Calculated properties

wurtzite GaSb in P63mc, +0.5% biaxial strain in the (0001) plane; r2SCAN; volume 28.9 Å³ per atom